Simulation summary

According to r2SCAN meta-GGA, the (100) surface plane of PtB (platinum monoboride) (I4/mmm, #139) (3.8 Å thick) (remark: doubtful) has a density of states within about 0.2 eV of the Fermi level of 0.418 states/eV per atom.
At the GGA-PBEsol level, the (11-20) surface plane of chromium indium chloride (Cr2InCl6) (P-31m, #162) (12.4 Å thick) shows a density of states within about 0.2 eV of the Fermi level of 0.417 states/eV per atom, a spin polarisation near the Fermi level of 100 % and a largest spin moment on one atom of 3.244 μB.
At the r2SCAN meta-GGA level, a (101)-oriented film of intermetallic Zr2TiZn3 (roughly 12 Å in thickness, a {310} face of the cubic parent, outermost zinc substituted with cadmium) (remark: doubtful: the cells may be in different spin or electronic states, so their differences needn't come from the stated change) shows a density of states within about 0.2 eV of the Fermi level of 0.495 states/eV per atom.
At the r2SCAN+SOC level, the (11-20) surface of Y2PtTe (R3m) (8.3 Å film) shows a density of states within about 0.2 eV of the Fermi level of 0.392 states/eV per atom.
According to optB88-vdW, the (10-10) surface of Hf6GaP2 (P-62m) (6.2 Å film) has a density of states within about 0.2 eV of the Fermi level of 1.341 states/eV per atom.
At the r2SCAN+SOC level, the (110) surface plane of intermetallic Pt2Pd3Cu (P4/mmm, #123) (7.8 Å thick) shows a density of states within about 0.2 eV of the Fermi level of 1.200 states/eV per atom.
According to r2SCAN meta-GGA, erbium silver telluride (ErAgTe2) (P-42_1m, #113) has a density of states within about 0.2 eV of the Fermi level of 1.059 states/eV per atom, a spin polarisation near the Fermi level of -96.59 % and a largest spin moment on one atom of 2.894 μB.
According to r2SCAN meta-GGA, the (010) surface plane of scandium zinc selenide (Sc6ZnSe5) (C2/m, #12) (11.4 Å thick) has a density of states within about 0.2 eV of the Fermi level of 0.481 states/eV per atom.
At the SCAN+rVV10 level, RhPtCu4 (P4/mmm) shows a density of states within about 0.2 eV of the Fermi level of 0.737 states/eV per atom.
At the GGA-PBEsol level, the (100) surface plane of yttrium zirconium germanide (YZrGe) (P4/nmm, #129) (12.4 Å thick) shows a density of states within about 0.2 eV of the Fermi level of 1.066 states/eV per atom.
At the GGA-PBEsol level, the (110) surface of Sc4RhGa3 (P4/mmm) (9.3 Å film) shows a density of states within about 0.2 eV of the Fermi level of 0.710 states/eV per atom.
At the GGA-PBEsol level, the (100) surface plane of intermetallic FeRhPd (P4/nmm, #129) (6.7 Å thick) shows a density of states within about 0.2 eV of the Fermi level of 1.161 states/eV per atom, a spin polarisation near the Fermi level of -11.12 % and a largest spin moment on one atom of 3.073 μB.
According to DFT-LDA, the (110) surface plane of intermetallic Hf4CoAg (P4/mmm, #123) (8.9 Å thick) has a density of states within about 0.2 eV of the Fermi level of 0.848 states/eV per atom and a largest spin moment on one atom of 0.001 μB.
At the GGA-PBEsol level, the (010) surface plane of intermetallic TaNbNi (Fddd, #70) (8.4 Å thick) shows a density of states within about 0.2 eV of the Fermi level of 1.083 states/eV per atom.
According to r2SCAN meta-GGA, the (010) surface plane of intermetallic YPtAg (Cmcm, #63) (4.8 Å thick) has a density of states within about 0.2 eV of the Fermi level of 0.442 states/eV per atom.
At the HSE06 hybrid DFT level, intermetallic RhNi3 (Pmmn, #59) shows a density of states within about 0.2 eV of the Fermi level of 0.379 states/eV per atom, a spin polarisation near the Fermi level of -41.11 % and a largest spin moment on one atom of 1.091 μB.
At the HSE06 hybrid DFT level, rubidium mercury oxide (Rb4Hg2O) (C2/m, #12) (remark: doubtful) shows a density of states within about 0.2 eV of the Fermi level of 0.227 states/eV per atom.
At the HSE06 hybrid DFT level, a (001)-oriented film of nickel bismuth telluride (Ni3Bi2Te2) (ca. 12 Å thick, in the ordered crystal's own setting) shows a density of states within about 0.2 eV of the Fermi level of 0.465 states/eV per atom.
According to GGA-PBEsol, the (11-20) surface of PtAgCu2 (R-3m) (5.4 Å film) (remark: doubtful) has a density of states within about 0.2 eV of the Fermi level of 0.449 states/eV per atom.
According to GGA-PBEsol, the (100) surface plane of intermetallic Ag3Al (C2/m, #12) (4.0 Å thick) (remark: doubtful: the cells may differ in a second way, such as a distortion that only some of them made, so their differences needn't come from the stated change) has a density of states within about 0.2 eV of the Fermi level of 0.289 states/eV per atom.
According to BEEF-vdW, the (100) surface plane of Ti2NbCN2 (I4mm, #107) (9.1 Å thick) has a density of states within about 0.2 eV of the Fermi level of 0.452 states/eV per atom.
At the r2SCAN meta-GGA level, nickel silver fluoride (NiAgF2) (R-3m, #166) (remark: doubtful) shows a density of states within about 0.2 eV of the Fermi level of 0.134 states/eV per atom and a spin polarisation near the Fermi level of -49.76 %.
At the r2SCAN+SOC level, Sc2SiTe (R-3m) shows a density of states within about 0.2 eV of the Fermi level of 0.155 states/eV per atom and a mean Fermi velocity of 5.681 10⁵ m/s.
At the HISS level, the (10-10) surface plane of intermetallic MgCu3Ga2 (P6_3/mmc, #194) (3.6 Å thick) (remark: doubtful) shows a density of states within about 0.2 eV of the Fermi level of 0.292 states/eV per atom.